Simulation summary

InTe (space group Fm-3m)
functional: r2SCAN+rVV10
mean Bader basin volume (In): 22.9 Å³
mean Bader basin volume (Te): 36.4 Å³

hexagonal GeS (space group P6$_{3}$mc)
functional: r2SCAN+rVV10
mean Bader basin volume (Ge): 21.2 Å³
mean Bader basin volume (S): 25.8 Å³